DFT results

We ran RPBE on titanium impurity at the Σ5 (310)[001] symmetric tilt boundary in fcc aluminum (0.99 solute atoms/nm²) (remark: the same calculation in r2SCAN missed its lab check) and found that its lowest segregation energy E$_{seg}$,min with respect to the most stable solute site in bulk Al (negative if bound) is -0.09 eV.